First-principles data

| Crystal | Symmetry | Case | Theory | Remark | Result | expt. |
|---|---|---|---|---|---|---|
| PbHgSe2 | P3m1 | - | LDA | - | hole mass (harmonic mean over directions) 0.438 m_e | - |
| Ge2As2Te5 | P-3m1 | +0.8% biaxial strain in the (0001) plane | rev-vdW-DF2 | doubtful: the gap is so narrow that the bands may be inverted | hole mass (harmonic mean over directions) 0.106 m_e | - |
| Zr₃Cl₄F₂ | - | isolated sheet, +0.75% in-plane uniaxial strain perpendicular to the shortest lattice vector | PW91 | - | hole mass (harmonic mean over directions) 0.527 m_e | - |
| trigonal W₃MoS₄Se₄ | P3m1 | -1% biaxial strain parallel to (0001) | PBE+D3(BJ) | - | hole mass (harmonic mean over directions) 0.818 m_e; energy relative to the unstrained cell 3.344 meV/atom; mean in-plane stress, positive in tension -2.743 GPa | - |
| CdZnSnGeO6 | R3 | +1.8% shear strain between [0001] and [1-100] | PBE | doubtful | hole mass (harmonic mean over directions) 2.458 m_e | - |
| LaScAl2O6 | P4/nbm | - | r2SCAN | - | hole mass (harmonic mean over directions) 2.020 m_e | - |
| orthorhombic PbGeSSe | Pmn2₁ | shear strain of +3% between the [001] and [100] directions | PBEsol | - | hole mass (harmonic mean over directions) 0.487 m_e; energy relative to the unstrained cell 3.416 meV/atom; shear stress 1.564 GPa | - |
| CdZn3S4 | Cm | at 12 GPa | PBE+D3(BJ) | - | hole mass (harmonic mean over directions) 0.464 m_e | - |
| cubic PbAsO₃ | Fm3̄m | - | PBE | - | hole mass (harmonic mean over directions) 0.913 m_e | - |
| trigonal Y₃InGa₂N₆ | P3m1 | - | optB88-vdW | - | hole mass (harmonic mean over directions) 0.660 m_e | - |
| orthorhombic TaNbO₅ | Pmm2 | +2% biaxial strain parallel to (001), zero out-of-plane strain | PBEsol | - | hole mass (harmonic mean over directions) 1.903 m_e | - |
| trigonal SnSi₅C₆ | P31m | - | PBE | - | hole mass (harmonic mean over directions) 0.653 m_e; shear modulus (Hill average) 161.1 GPa; Young's modulus (Hill average) 379.3 GPa; elastic constant C11 436.3 GPa; elastic constant C12 98.00 GPa | - |
| orthorhombic NaGe₃P₃ | Pmc2₁ | - | PBE | doubtful | hole mass (harmonic mean over directions) 0.628 m_e | - |
| trigonal MgZnSSe | P3m1 | in the unit cell of CdZnSSe | LDA | - | hole mass (harmonic mean over directions) 0.411 m_e | - |
| monoclinic InYAl₂N₄ | Pm | - | PBE | - | hole mass (harmonic mean over directions) 1.365 m_e | - |
| monoclinic BiP₄TaO₁₀ | Pc | - | PBE | doubtful | hole mass (harmonic mean over directions) 1.816 m_e | - |
| Ba2SrTi3O9 | P4mm | - | vdW-DF-cx | - | hole mass (harmonic mean over directions) 1.259 m_e | - |
| 3C-silicon carbide | F4̄3m | +3% biaxial strain parallel to (111), zero out-of-plane strain | PBE+D3 | - | hole mass (harmonic mean over directions) 0.496 m_e; energy relative to the unstrained cell 31.18 meV/atom; mean in-plane stress, positive in tension 15.67 GPa | unstrained SiC (3C, F-43m): hole mass = 0.45 m_e |
| trigonal ordered Sn₀.₅Si₀.₅C | P3m1 | P3m1 ordered phase, 38% dissimilar pairs | PBE | - | hole mass (harmonic mean over directions) 0.506 m_e | - |
| GaP | R-3m | -0.8% biaxial strain in the (10-10) plane | LDA | - | hole mass (harmonic mean over directions) 0.219 m_e; energy relative to the unstrained cell 1.514 meV/atom; mean in-plane stress, positive in tension -1.515 GPa | unstrained GaP (zincblende, F-43m): hole mass = 0.5 m_e (300 K) |
| monoclinic In₄Ga₄P₅As₃ | Cm | uniaxial strain ε = -0.8% along [010] | PBE+D3(BJ) | - | hole mass (harmonic mean over directions) 0.103 m_e; energy relative to the unstrained cell 0.480 meV/atom; uniaxial stress, positive in tension -0.800 GPa | - |
| monoclinic SnSi₅Ge₆ | C2 | - | PBEsol | - | hole mass (harmonic mean over directions) 0.131 m_e; shear modulus (Hill average) 51.63 GPa; Young's modulus (Hill average) 126.1 GPa; Poisson's ratio (Hill average) 0.221; Vickers hardness (empirical estimate) 7.797 GPa | - |
| orthorhombic CsLuSeTe | Pmm2 | - | PBE | doubtful | hole mass (harmonic mean over directions) 0.931 m_e | - |
| cubic strontium titanate | Pm3̄m | uniaxial strain ε = -1.5% along [111] | PBEsol | - | hole mass (harmonic mean over directions) 1.148 m_e; energy relative to the unstrained cell 2.503 meV/atom; uniaxial stress, positive in tension -4.323 GPa | - |
| WMoO6 | P21/m | -0.8% uniaxial strain along [010] | rev-vdW-DF2 | - | hole mass (harmonic mean over directions) 1.727 m_e; energy relative to the unstrained cell 0.611 meV/atom; uniaxial stress, positive in tension -1.980 GPa | - |
| monoclinic PbGe₃Si₂N₈ | Pm | - | GLLB-SC | doubtful | hole mass (harmonic mean over directions) 2.036 m_e | - |
| orthorhombic HfZrGe₂O₈ | Amm2 | - | SCAN | doubtful | hole mass (harmonic mean over directions) 1.622 m_e | - |
| monoclinic ordered MoS₀.₂₅Se₁.₇₅ | Pm | -1.5% biaxial strain parallel to (001) | LDA | - | hole mass (harmonic mean over directions) 1.057 m_e | - |
| trigonal ordered WS₀.₂₅Se₁.₇₅ | P3m1 | - | GFN1-xTB (tight binding) | - | hole mass (harmonic mean over directions) 0.883 m_e | - |
| cubic LiF (lithium fluoride) | Fm3̄m | at 10 GPa | GLLB-SC | doubtful | hole mass (harmonic mean over directions) 2.092 m_e | - |
| tetragonal YTaO₄ (yttrium tantalate) | P4̄m2 | - | PBEsol | - | hole mass (harmonic mean over directions) 1.310 m_e | - |
| monoclinic HgNBr | P2₁/c | at 4 GPa | r2SCAN | - | hole mass (harmonic mean over directions) 0.418 m_e | - |